[LAK + Boltzmann transport with a constant relaxation time] SrPdAs (P63/mmc), r2SCAN structure (remark: the same calculation in r2SCAN missed its lab check on Hall coefficients for a constant mean free path; so anisotropic that a polycrystal's value can lie far from the mean): ordinary R_H at 295 K (H ∥ a, low-field limit, negative if electron-like) = 2.34 ×10⁻¹⁰ m³/C, ordinary weak-field Hall coefficient at 295 K with the field along the c axis (negative for electron-like carriers) = 4.37 ×10⁻¹⁰ m³/C, orientation-averaged normal Hall coefficient at 295 K (low field, negative for n-type conduction) = 3.02 ×10⁻¹⁰ m³/C